Calculated properties

non-crystalline aluminum-oxygen (40 at.% Al and 60 at.% O), nitrogen on the oxygen site, site average by HSE06 hybrid DFT (remark: this method missed its lab check; a learned potential made the glass) => vertical charge transition level above the VBM, charge 0 to -1 3.98 eV, vertical charge transition level below the CBM, charge 0 to -1 1.48 eV, vertical charge transition level above the VBM, charge -1 to 0 0.84 eV, vertical charge transition level below the CBM, charge -1 to 0 4.61 eV
amorphous ZrO2, interstitial Br, mean over sites by HSE06 hybrid DFT (remark: this method missed its lab check; a learned potential made the glass; only 1 of 6 sites gave a value) => vertical charge transition level above the VBM, charge -1 to 0 0.17 eV, vertical charge transition level below the CBM, charge -1 to 0 4.81 eV
non-crystalline Si₃N₄, palladium on the silicon site, site average by HSE06 hybrid DFT (remark: this method missed its lab check in oxides; a learned potential made the glass; only 1 of 6 sites gave a value) => vertical charge transition level above the VBM, charge 0 to +1 0.17 eV, vertical charge transition level below the CBM, charge 0 to +1 3.93 eV
non-crystalline indium-gallium-zinc-oxygen (14.3 at.% In, 14.3 at.% Ga, 14.3 at.% Zn and 57.1 at.% O), silicon on the oxygen site, site average by HSE06 hybrid DFT (remark: this method missed its lab check; a learned potential made the glass; only 1 of 6 sites gave a value) => vertical charge transition level above the VBM, charge -1 to 0 1.48 eV, vertical charge transition level below the CBM, charge -1 to 0 1.23 eV, vertical charge transition level above the VBM, charge -1 to -2 3.46 eV, vertical charge transition level below the CBM, charge -1 to -2 -0.76 eV, vertical charge transition level above the VBM, charge -2 to -1 1.97 eV, vertical charge transition level below the CBM, charge -2 to -1 0.74 eV